First-principles data

Crystal & Space group & System & Method & Remark & Result \\
\hline
Sr$_2$EuAl & P4mm & - & DFT-r2SCAN & - & calculated E$_{gap}$ 0.00 eV \\
Sr2CaZn3 & P4/mmm & - & OFR2 & doubtful: it includes the strain energy of another functional's geometry & E$_f$ -0.16 eV atom⁻¹ \\
Sr$_2$RuHgO$_6$ & C2/m & at the lattice parameters of Sr$_2$RuZnO$_6$ & DFT-r2SCAN & - & average DOS within approximately ±0.2 eV of the Fermi level 0.356 states/eV per atom; spin polarization ratio near the Fermi energy 89.19 %; largest single-site spin moment (m$_{max}$) 1.233 Bohr magnetons \\
KSnFI$_2$ & P2$_1$/m & - & PBEsol+D3 & doubtful & electron effective mass 0.60 mₑ \\
CdV$_2$Te$_4$ & C2/m & at the lattice parameters of MgV$_2$Te$_4$ & DFT-r2SCAN & without LO-TO splitting & top zone-centre optical mode 250 cm⁻¹ \\
YScIn$_2$N$_4$ & P4/mmm & - & DFT-HSE06 & - & E$_f$ -0.77 eV atom⁻¹ \\
FrYSe$_2$ & R$\bar{3}$m & -0.8% [11$\bar{2}$0] uniaxial strain & DFT-r2SCAN & - & E$_{strained}$ − E$_{unstrained}$ 0.381 meV/atom; σ$_{uniaxial}$ (tensile > 0) -0.467 GPa \\
HfZrBr$_5$Cl & Cm & - & r2SCAN+D3(BJ) & - & max. Γ phonon freq. (computed cell) 303.5 cm⁻¹; alloy formation enthalpy from the Amm2 parent compounds Zr$_2$Br$_5$Cl and Hf$_2$Br$_5$Cl -3.793 meV/atom \\
Lu$_3$Zr$_2$N$_4$ & P$\bar{3}$m1 & - & DFT-r2SCAN & - & intrinsic resistivity at 300 K 59.5 micro-ohm cm \\
V$_6$WO$_{12}$ & R$\bar{3}$ & - & DFT-PBEsol & - & E$_f$ -2.23 eV atom⁻¹ \\
PdNiGe & P4/nmm & - & DFT-HSE06 & - & average DOS within approximately ±0.2 eV of the Fermi level 0.132 states/eV per atom \\
Mo$_2$STe$_3$ & P$\bar{3}$m1 & -3% equibiaxial strain in (0001), other strain components zero & r2SCAN+rVV10 & - & mean distance to the closest neighbouring atom 2.602 angstrom; shortest bond length from S to its first coordination sphere 2.424 angstrom; maximum distance from S to its first-shell neighbors 2.424 angstrom \\